When SrScAu2Ga2 (P-3m1) is calculated with DFT-PBEsol, the E_f is -0.77 eV per atom. We ran MACE-MPA-0 (machine-learned potential) on the lithium barium thallium antimonide LiBaTlSb2 (I-4m2, no. 119) and found that its E_f is -0.57 eV per atom. When the W-Pt compound WPt (Amm2, no. 38) is calculated with DFT-PBEsol, the E_f is -0.22 eV per atom. We ran RPA@r²SCAN on the hafnium ruthenium rhodium boride HfRuRh2B (P4/mmm, no. 123) and found that its E_f is -0.65 eV per atom. We ran DFT-PBEsol on the rubidium sodium phosphide RbNa2P (Pmmn, no. 59) and found that its E_f is -0.28 eV per atom. When CsRbCaCl4 (I4mm) is calculated with PET-MAD-S 1.6 (machine-learned potential), the E_f is -2.51 eV per atom. When the Ti-Mo compound Ti3Mo5 (Fmmm, no. 69) is calculated with PET-MAD-S 1.6 (machine-learned potential), the E_f is -0.12 eV per atom. When the lithium indium chloride Li2InCl3 (Immm, no. 71) is calculated with hybrid DFT (HSE06), the E_f is -1.56 eV per atom.